Computed values

tellurium (Te) (space group P3₁21), bromine substitutional (BrTe), substituted fraction x = 1/27 by PBEsol+D3(BJ) (remark: doubtful: it includes the strain energy of another functional's geometry) => substitution energy -0.3 eV
AlBP2 (space group P3m1), (11-20) surface, 10.5 Å film by PBE (remark: doubtful: it includes the strain energy of another functional's geometry) => surface energy per unit area 0.4 J m-2